| Formula | System | Theory | Mean Born effective charge of Ce [e] | Mean Born effective charge of Hf [e] | Mean Born effective charge of O [e] |
|---|---|---|---|---|---|
| tetragonal (P42/nmc) HfO2 with Ce on 6.25% of the cation sites | clamped to the polar phase's (001) plane at -2% biaxial strain, in its own lowest orientation, one quasi-random Hf30Ce2O64 cell | r²SCAN+rVV10 | 5.36 | 5.31 | -2.65 |